Computed values

CdBeHg2Te4 (space group I-42m, No. 121) | HSE06 | mean electron mass 0.08 electron masses
NbRuCu (space group I4mm), Ti substituting for Nb, 1 in 9 | r2SCAN+SOC | density of states within about 0.4 eV of the Fermi level 0.456 states/eV per atom
BaMgAuSi2 (space group F222) | r2SCAN | volume 22 Å³ per atom
Zr4RuPd (space group P4/mmm), neutral Pd vacancy, 24-atom cell, from the pure elements | PET-MAD-S 1.6 (machine-learned potential) | defect formation energy 2.2 eV
In2Bi2Te5 (space group P-3m1, No. 164), Zn atom occupying an In lattice site, 1/8 substitution | HSE06+D3(BJ) (remark: doubtful) | density of states within about 0.4 eV of the Fermi level 0.292 states/eV per atom
MgCu2-type ScAl2, Ge atom occupying an Al lattice site, 1/16 substitution | PBEsol | density of states within about 0.4 eV of the Fermi level 0.512 states/eV per atom
perovskite ZnGeO3 (space group Pnma, No. 62), P atom occupying a Zn lattice site, 25% P doping | mBJ | net spin moment of the cell 1 μB | largest spin moment on one atom 0.371 μB
Ti2NbCN2 (space group I4/mmm, No. 139), neutral interstitial C, 30-atom host supercell, chemical potentials taken from the elemental phases | PET-OMAD-S (machine-learned potential) | defect formation energy 5.1 eV
Cu3Ag4AuAl (space group Cm) | LDA (remark: doubtful: it includes the strain energy of another functional's geometry) | energy of mixing from Ag4Au4Al and Cu4Ag4Al in the Cm structure -1.971 meV/atom
Ru2B3C (space group Fmm2, No. 42) | r2SCAN (remark: doubtful: the cell and its end members may not have kept one structure) | energy of mixing from RuB2 and RuC2 in the Pmmn structure 153.0 meV/atom
(1 1 0) Ba2SrCa surface (space group F-43m, No. 216), 13.3-Å-thick slab | r2SCAN (remark: doubtful) | density of states within about 0.2 eV of the Fermi level 1.433 states/eV per atom
SrIr2B2 (space group Fddd, No. 70), Ga atom occupying a B lattice site, 1/12 substitution | r2SCAN | lattice constant a 6.099 Å | lattice constant b 9.494 Å | lattice constant c 10.89 Å | mean distance from the doped site to its 4 nearest neighbours 2.377 Å | change in volume per atom 3.065 %
In8PAs3Sb4 (space group Pm, No. 6), neutral vacancy on the Sb sublattice (site 4 of 4), cell size N_atoms = 32 | B1WC (remark: doubtful) | calculated gap between filled and empty levels 0.000 eV | net spin moment of the cell 0.001 μB | largest spin moment on one atom 0.000 μB
BaPdGe (space group P213), (001) surface, 13.5 Å film | PBEsol | work function 3.1 eV
CaAg5F8 (space group I-4, No. 82), Cl atom occupying a F lattice site (2-fold site), 1/16 substitution | HSE06 | density of states within about 0.4 eV of the Fermi level 0.185 states/eV per atom
spinel Ni2GeO4, Fe atom occupying a Ge lattice site, 1/4 substitution | BEEF-vdW (remark: doubtful: the moment doesn't fit the electron count, so bands are partly filled on this k-mesh) | net spin moment of the cell 15.89 μB | largest spin moment on one atom 1.529 μB